Simulation summary

GGA-PBEsol gives a (11-20)-oriented hexagonal barium nickelate surface (space group No. 186) (8.4 Å film) an avg. NN distance rNN of 2.002 Å, a geometric slab thickness excluding atomic radii of 7.901 Å and a separation of the closest pair of atoms of 1.816 Å.

LDA gives a (010)-oriented orthorhombic Cl2CuLi4N surface (space group No. 71) (14.7 Å film) a surface energy γ of 0.58 J/m².

rVV10 predicts that a neutral Te vacancy (site 5 of 9) in InSb5Te9 (space group P3m1) (45-atom cell, from the pure elements) has an E_f of 1.51 eV.

r²SCAN predicts that Bi substituting for Sn (6-fold site) in a sheet of tin sesquioxide (1 in 12) (remark: doubtful) has a valence band maximum below the vacuum level of 5.80 eV.

GGA-PBEsol predicts that Au substituting for Ag (next to 10 Ag and 2 Ni) in NiAg8 (space group I4/mmm) (1 in 24) has a DOS near EF (about ±0.4 eV) of 0.426 states/eV per atom.

GGA-PBEsol gives Sn4SSe7 (space group Cm) (remark: doubtful) a hole effective mass (harmonic mean over directions) of 0.934 m₀.

r²SCAN gives hexagonal CuNb2Zn3 (space group No. 194) a lattice parameter along the a axis of 5.030 Å and a lattice parameter c of 7.907 Å.

r²SCAN gives a (100)-oriented orthorhombic iron monoboride surface (space group No. 63) (4.2 Å film) (remark: doubtful) a vacuum work function of 4.56 eV. When FeB (Pnma) is measured, the work function is 3.6 eV.

PBEsol+DMFT predicts that Ti4FeZn (space group P4/mmm) has a largest lasting magnetic moment of any d shell in the paramagnetic regime of 0.153 μ_B, an instantaneous d-shell moment (maximum over sites) of 1.699 μ_B and a quasiparticle mass enhancement of 1.201.

Stillinger-Weber (force field) gives Cd6Te4SSe (space group Cm) an incompressibility of 46 GPa.

HLE17 predicts that the (110) surface of NaRaIrH6 (space group F-43m) (5.6 Å film) has an electron affinity (EA) of 1.48 eV.

r²SCAN predicts that a (11-20)-oriented trigonal O6UV2 surface (space group No. 162) (4.9 Å film) (remark: doubtful) has a surface energy γ of 1.17 J/m².

MS-PBEl gives a (110)-oriented tetragonal GaHfSc2 surface (space group No. 123) (9.0 Å film) a vacuum work function of 3.55 eV.

optB88-vdW gives monoclinic Ag2S3Sc2Se5Ti2 (space group No. 8) (remark: doubtful: it includes the strain energy of another functional's geometry) an E_mix (ref. ScAgTiS4 and ScAgTiSe4, both Imma) of 6.118 meV atom⁻¹.

GGA-PBEsol gives a (001)-oriented cubic tellurium surface (space group No. 221) (16.2 Å film) a DOS near EF (about ±0.2 eV) of 0.627 states/eV per atom.

PET-OMat-S (machine-learned potential) gives a (100)-oriented orthorhombic PtRh2 surface (space group No. 62) (8.1 Å film) a surface energy γ of 2.27 J/m².